Simulation summary

half-Heusler ScPdSb | r2SCAN+rVV10 | density: 7.19 g/cm3 | E_hull (compound itself excluded from the hull): -187 meV atom⁻¹ | cohesive energy Ec: 4.96 eV/atom
Nb₆AuPb (Pm-3, #200) | r2SCAN meta-GGA | density: 10.84 g/cm3 | E_hull (compound itself excluded from the hull): 65 meV atom⁻¹ | cohesive energy Ec: 5.62 eV/atom | electronic density of states at the Fermi level N(EF): 1.46 per eV per atom
NaTi2CO2 (P-3m1) | r2SCAN meta-GGA | density: 4.35 g/cm3 | cohesive energy Ec: 6.15 eV/atom | electronic density of states at the Fermi level N(EF): 0.213 per eV per atom
Sr₂ScAsO₆ (I4/m, #87) | DFT (PBEsol) | density: 5.50 g/cm3
SrRh₂Sb₂ (I4/mmm, #139) | r2SCAN+rVV10 | density: 7.93 g/cm3 | cohesive energy Ec: 4.57 eV/atom | electronic density of states at the Fermi level N(EF): 0.595 per eV per atom
NaAsTe2 (Ccc2) | r2SCAN+rVV10 | density: 4.96 g/cm3 | cohesive energy Ec: 2.70 eV/atom
RuRhSb₂ (Pmc2₁, #26) | r2SCAN+rVV10 | density: 10.16 g/cm3 | E_hull (compound itself excluded from the hull): -13 meV atom⁻¹ | cohesive energy Ec: 4.92 eV/atom | electronic density of states at the Fermi level N(EF): 0.21 per eV per atom
Sr₂PdTiO₆ (P-62c, #190) | r2SCAN meta-GGA | density: 5.72 g/cm3 | E_hull (compound itself excluded from the hull): -1 meV atom⁻¹ | cohesive energy Ec: 5.48 eV/atom